At the GGA-PBEsol level, CuAu-ordered AlGaN2 (under an applied pressure of 4 GPa) shows a minimum optical phonon frequency ω_min at the Γ point (imaginary modes negative) of 252.2 cm^-1, an orientation-averaged phonon thermal conductivity at 300 K of 149.6 W/mK, a κL perpendicular to c at 300 K of 163.8 W/mK, a c-axis lattice thermal conductivity at 300 K of 121.4 W/mK and an isotropic average of the lattice thermal conductivity tensor at 300 K in the absence of isotopic disorder of 161.2 W/mK.
At the GGA-PBEsol level, monoclinic RuLu2LiO6 (P2_1/c) (-2.4% axial strain along [010] at fixed cross-section) shows a minimum optical phonon frequency ω_min at the Γ point (imaginary modes negative) of 57.23 cm^-1.